First-principles data

## Sr2CaIn4O9 (space group R32)
DFT (r2SCAN) results
ΔHf: -2.27 eV/atom

## K2MgZrSeS3 (space group Pm)
DFT-PBEsol results
ΔHf: -1.45 eV/atom

## Y4Os2Ni2SiGe7 (space group Cm)
DFT (r2SCAN) results
ΔHf: -0.63 eV/atom

## Ca2AgInSe4 (space group I-42m)
N12 results
ΔHf: -0.95 eV/atom